First-principles data

| formula | symmetry | system | method | result |
|---|---|---|---|---|
| Ru-Ni compound Ru4Ni3 | - | (100) slab, about 8 Å thick ({221} on the underlying cubic axes), with Ir for the outermost Ru | TM | DOS near EF (about ±0.2 eV) 1.398 states/eV per atom |
| orthorhombic ScCuSnS3 (scandium copper tin sulfide) | Cmc2_1 | (110) slab, 10.8 Å film | HSE06 hybrid DFT | ionisation energy 5.62 eV |